{"formula": "Al3P2Sb", "sg": "P3m1, trigonal", "case": "cell parameters taken from Ga3P2Sb", "xc": "HSE06", "theoretical band gap [eV]": 0.9}
{"formula": "AgCl2Na", "sg": "P-3m1, trigonal", "xc": "HSE06@PBE", "theoretical band gap [eV]": 3.1}